First-principles data

r2SCAN meta-GGA predicts that Mg₂PtAg in #225 has an average volume per atom of 16.6 A^3/atom.

DFT (PBEsol) predicts that InAlTe₃ in #11 has an average volume per atom of 34.3 A^3/atom.